According to GGA-PBEsol, Al at the Si position (Al_{Si}) (next to 4 Mo, 1 Si and 4 Ti) in Mo3Ti2Si4 (P2_1/c) (1 in every 16 substituted) has an energy of substitution of 0.8 eV.
At the HSE06+D3(BJ) level, P at the Se position (P_{Se}) (site 4 of 4) in MoNbS2Se2 (Pm) (1 in every 8 substituted) shows an energy of substitution of 1.7 eV.
At the r²SCAN+rVV10 level, Fe at the Ga position (Fe_{Ga}) in hexagonal gallium(II) sulfide (1 in every 16 substituted) shows an energy of substitution of 1.7 eV.
At the HSE level, Ge at the Ga position (Ge_{Ga}) (next to 4 P) in Ga2In5P5As2 (Cm) (1 in every 6 substituted) (remark: doubtful: it includes the strain energy of another functional's geometry) shows an energy of substitution of 1.7 eV.
At the HSE level, Pd at the Au position (Pd_{Au}) (5-fold site) in BiGa4Au3Sr2 (C222) (1 in every 9 substituted) shows an energy of substitution of -0.5 eV.
According to r²SCAN, Li at the Zn position (Li_{Zn}) (next to 4 Ta and 8 Zn) in Zn2CuTa (P4mm) (1 in every 16 substituted) has an energy of substitution of 0.5 eV.
According to HSE, Ti at the Hf position (Ti_{Hf}) in Al5NiHf (P4/mmm) (1 in every 4 substituted) (remark: doubtful: it includes the strain energy of another functional's geometry) has an energy of substitution of 0.1 eV.
According to DFT-LDA, Ga at the Ta position (Ga_{Ta}) in tantalum disilicide (TaSi2) (P3_112) (1 in every 9 substituted) (remark: doubtful: it includes the strain energy of another functional's geometry) has an energy of substitution of 4.0 eV.